Calculated properties

crystal & case & method & remark & result \\
\hline
CaZrO$_3$ perovskite & (001) film at +3% biaxial strain, space group Cc, pseudocubic axes a ≤ b & PBEsol on r2SCAN+rVV10 geometries & not checked against measurements & mean Born effective charge of Ca along a 2.44 e; mean Born effective charge of Ca along b 2.44 e; mean Born effective charge of Ca along c 2.40 e; mean Born effective charge of Zr along a 5.54 e; mean Born effective charge of Zr along b 5.54 e; mean Born effective charge of Zr along c 5.68 e \\
Ruddlesden-Popper phase Ca$_2$HfO$_4$ & film orientation: (001), biaxial strain: +2%, space group: Pbca, axes: ideal Ruddlesden-Popper cell, a ≤ b & PBEsol on r2SCAN+rVV10 geometries & not checked against measurements & mean Born effective charge of Ca along a 2.32 e; mean Born effective charge of Ca along b 2.32 e; mean Born effective charge of Ca along c 2.50 e; mean Born effective charge of Hf along a 5.48 e; mean Born effective charge of Hf along b 5.48 e; mean Born effective charge of Hf along c 4.81 e \\
Ruddlesden-Popper Ca2ZrO4 & stress-free, space group Pbca, the ideal Ruddlesden-Popper cell's axes a ≤ b & PBEsol on r2SCAN+rVV10 geometries & not checked against measurements & mean Born effective charge of Ca along a 2.31 e; mean Born effective charge of Ca along b 2.31 e; mean Born effective charge of Ca along c 2.51 e; mean Born effective charge of Zr along a 5.69 e; mean Born effective charge of Zr along b 5.69 e; mean Born effective charge of Zr along c 4.88 e \\
Ca-doped SrTiO$_3$ perovskite (7 Ca replacing Sr per 8 f.u.) & one quasi-random supercell, stress: none, space group: Pm, pseudocubic axes: a ≤ b ≤ c & PBEsol on r2SCAN+rVV10 geometries & not checked against measurements & mean Born effective charge of Ca along a 2.43 e; mean Born effective charge of Ca along b 2.43 e; mean Born effective charge of Ca along c 2.50 e; mean Born effective charge of Sr along a 2.45 e; mean Born effective charge of Sr along b 2.64 e; mean Born effective charge of Sr along c 2.33 e \\